Simulation summary

An O atom (bonded to 2 In and 1 Zn; 3.65 Å from the defect) at an O vacancy holding one H (charge +1; as H on metal; the missing O was bonded to 2 In and 1 Zn; nearest metals Zn at 2.1 Å, In at 2.1 Å, In at 2.1 Å, Ga at 3.0 Å and Zn at 3.5 Å) in a-InGaZnO4 (cooling rate 3 K/ps) was studied in r2SCAN (remark: such values missed their lab check; a learned potential made the glass; the sign means little, as η is near 1), where its ¹⁷O C_Q equals -4.94 MHz and its η (EFG) equals 0.98.